{"compound": "bilayer of α-In2Se3-type Al2Te3 (fourfold side down) on α-In2Se3-type Al2Te3 (fourfold side up) midway between AcBbA BcCaB and AcBbA CaAbC stacking", "system": "stacking sequence read from the bottom up, capital letters denote anions", "method": "HSE06-D3(BJ) on r²SCAN+rVV10 geometries", "remark": "not checked against measurements; sensitive to the layer spacing, which this method didn't relax", "ΔE_stack vs. AcBbA BcCaB [meV per unit cell]": 31.39}